Computed values

trigonal ScAlNb₂N₄ (P-3m1); r²SCAN+rVV10 with independent particles and HSE06's gap, where absorption reaches 1 per μm (remark: by direct transitions alone, 0.09 eV above the indirect gap); photon energy at which the absorption coefficient reaches 1 μm⁻¹ 1.02 eV
cubic Ba₂ZnBr₆ (Fm-3m); an independent-particle absorption spectrum (r²SCAN, shifted to HSE06's gap); photon energy at which the absorption coefficient reaches 1 μm⁻¹ 4.84 eV; electronic contribution to the relative permittivity at the independent-particle level 3.83; Abbe coefficient 29.3; spread in the absorption edge across light polarizations 0.00 eV; theoretical energy of the absorption threshold above the fundamental gap 0.55 eV
rhombohedral LiScSe₂ (R-3m); r²SCAN+rVV10 with independent particles and HSE06's gap, where absorption reaches 1 per μm (remark: by direct transitions alone, 1.03 eV above the indirect gap); photon energy at which the absorption coefficient reaches 1 μm⁻¹ 3.00 eV
cubic Li₄Br₃Cl (Pm-3m), gap: HSE06, wavelength: 193, thickness: 500; r²SCAN+rVV10 with independent particles and HSE06's gap, where absorption reaches 1 per μm; photon energy at which the absorption coefficient reaches 1 μm⁻¹ 6.65 eV